one Co adatom on surface-alloyed Al(111) (top-layer atomic ratio Co:Al = 1:3) by PBEsol (remark: the same calculation in r2SCAN+rVV10 missed its lab check on metal adatoms; a lower site may have been missed; the adatom is metastable, as it's lower once it enters or rearranges the surface; the adatom is partly embedded, or the surface buckles under it; probably depends on the cell's size; the clean slab's structure differs between functionals; the added element's arrangement is assumed) → adsorption energy from the free atom (negative if bound) -6.837 eV
a single Co adatom on Cu(100) with Bi in a quarter of its top layer by r2SCAN+rVV10 (remark: this method missed its lab check on metal adatoms; the adatom is metastable, as it's lower once it enters or rearranges the surface; the added element's arrangement is assumed) → adsorption energy from the free atom (negative if bound) -2.913 eV